DFT results

tetragonal PdCuSn (space group No. 129)
functional: LDA
remark: doubtful
density of states N(E) averaged over approximately EF ± 0.4 eV: 0.463 states/eV per atom

(100)-oriented tetragonal Au₄Cu surface (space group No. 87), d_slab = 9.6 Å
functional: vdW-DF-cx
density of states N(E) averaged over approximately EF ± 0.2 eV: 0.283 states/eV per atom

V5S4 (space group I4/m), (101) surface, 5.9 Å film
functional: HISS
E_vac − EF: 3.8 eV

orthorhombic Mg₃Pd₃Ga₂ (space group No. 63)
functional: r2SCAN-L
remark: doubtful: it includes the strain energy of another functional's geometry
formation energy per atom: -0.5 eV per atom

monoclinic ScInTe₃ (space group No. 9), point defect Bi(Te) (next to 1 In and 2 Sc), on 1 of 18 sublattice sites
functional: r2SCAN
remark: doubtful: it includes the strain energy of another functional's geometry
energy of substitution: 2.0 eV

trigonal Y₆CuBi₂ (space group No. 157), point defect Bi(Y)⁰ (11-fold site), pure-element reservoirs, 27-atom supercell
functional: r2SCAN
E_f: 0.6 eV

Rh5In7 (space group I4mm), neutral Rh vacancy (10-fold site), 36-atom cell, Rh-rich
functional: r2SCAN
E_f: 1.0 eV

WP2 (space group C2/m), Cd substituting for W, 1 in 12
functional: PBEsol
density of states N(E) averaged over approximately EF ± 0.4 eV: 0.309 states/eV per atom

(11-20)-oriented rhombohedral TiVC surface (space group No. 160), d_slab = 7.5 Å
functional: r2SCAN
average nearest-neighbour interatomic distance: 2.004 Å
film thickness measured between the outermost atomic centers: 6.056 Å
shortest interatomic distance: 1.925 Å

Hf₂PtSe₃Te₃, point defect S(Se) (site 2 of 3) in a sheet, on 1 of 9 sublattice sites
functional: LDA
electron affinity (EA): 4.8 eV

triclinic KHSe₃ (space group No. 2)
functional: HSEsol
theoretical band gap: 1.5 eV

(010)-oriented orthorhombic LiO₃ surface (space group No. 44), d_slab = 7.5 Å
functional: HISS
remark: doubtful: it includes the strain energy of another functional's geometry
surface energy per unit area: 0.4 J/m2

TiMo3C2N2 (space group P3m1), neutral Ti-on-Mo antisite (site 1 of 3), 32-atom cell, from the pure elements
functional: PBEsol
E_f: -0.9 eV

CdGe2O5 (space group P-1)
functional: r2SCAN+rVV10
theoretical widest DOS gap near the Fermi level EF: 2.413 eV
theoretical energy separation between the highest filled and lowest empty states: 2.413 eV

MnRh5Cu2 (space group I4/mmm)
functional: PBEsol
remark: without LO-TO splitting
highest optical phonon frequency at Γ: 265 1/cm

orthorhombic AuCu₂Sn (space group No. 38), point defect Li(Cu) (site 2 of 3), dopant: Li, 25%
functional: r2SCAN
cell length a: 4.435 Å
length of lattice vector b: 5.942 Å
lattice constant c: 9.751 Å
average bond length at the dopant site (12 nearest neighbors): 2.817 Å
relative change in volume per atom: 0.143 %

(10-10)-oriented hexagonal ZrCu₂Ga surface (space group No. 194), d_slab = 7.2 Å
functional: PET-OMat-S (machine-learned potential)
surface energy per unit area: 1.8 J/m2

monoclinic V₃SnO₈ (space group No. 3), point defect v(O)⁰ (site 3 of 4), 24-atom supercell
functional: r2SCAN
density of states N(E) averaged over approximately EF ± 0.4 eV: 0.263 states/eV per atom
near-EF spin polarization: 99.82 %
net spin magnetisation per cell: 8 μB
max. atomic spin moment ms: 1.556 μB

orthorhombic PdCu₂Se₄ (space group No. 74), point defect Se(Pd)⁰, 28-atom supercell
functional: rev-vdW-DF2
density of states N(E) averaged over approximately EF ± 0.4 eV: 0.613 states/eV per atom

cubic MnFeSi₂ (space group No. 225), point defect Re(Mn), on 1 of 8 sublattice sites
functional: r2SCAN
cell length a: 5.524 Å
average bond length at the dopant site (8 nearest neighbors): 2.463 Å
relative change in volume per atom: 2.007 %

(110)-oriented tetragonal Mg₃Sc₄Ru surface (space group No. 123), d_slab = 11.4 Å
functional: HSE06
remark: doubtful
density of states N(E) averaged over approximately EF ± 0.2 eV: 0.673 states/eV per atom

monoclinic CuIn₂S₂Se₂ (space group No. 5), point defect As(Se), on 1 of 10 sublattice sites
functional: r2SCAN
energy of substitution: 1.1 eV

(110)-oriented tetragonal Zr₂MnCu surface (space group No. 123), d_slab = 9.0 Å
functional: r2SCAN
surface energy per unit area: 1.9 J/m2

rhombohedral TiTa₂VC₃ (space group No. 160), point defect B(C) (next to 3 Ta and 3 V), on 1 of 12 sublattice sites
functional: PBEsol
energy of substitution: 0.5 eV